DFT results

Task: estimate the r2SCAN result for the (110) surface of thortveitite-type In2Ge2O7 [C2/m] (5.2 Å film).
Answer: surface energy 1.04 J/m2

Task: estimate the LDA result for fluorite-type BaCl2 (111) (8.5 Å film) (remark: doubtful: it includes the strain energy of another functional's geometry).
Answer: surface energy 0.33 J/m2

Q: What does SevenNet-0 (machine-learned potential) give for the (100) surface of LiLaSb2 [P4/nmm] (8.7 Å film)?
A: The surface energy is 0.73 J/m2.

Q: What does PBE give for the (001) surface of MnP-type NiSi [Pnma] (5.6 Å film)?
A: The surface energy is 1.83 J/m2.

Task: estimate the PET-MAD-S 1.6+D3(BJ) (machine-learned potential) result for rhombohedral In5P3As2 (11-20) [R3m, No. 160] (8.4 Å film).
Answer: surface energy 0.77 J/m2

Q: What does PBE+D4 give for the (11-20) surface of TeO3 [R-3c] (7.6 Å film) (remark: doubtful: it includes the strain energy of another functional's geometry)?
A: The surface energy is 1.18 J/m2.

Task: estimate the MACE-MPA-0 (machine-learned potential) result for rutile HfO2 (001) (4.8 Å film).
Answer: surface energy 2.24 J/m2

Q: What does SevenNet-0 (machine-learned potential) give for FeB-type YNi (010) (8.1 Å film)?
A: The surface energy is 1.07 J/m2.